DFT results

## trigonal TaNbC (P3m1)
DFT (r2SCAN) results
formation energy: -0.7 eV/atom

## trigonal FeCo6Pd (P3m1)
hybrid DFT (HSE06) results
remark: doubtful: it includes the strain energy of another functional's geometry
formation energy: 0.0 eV/atom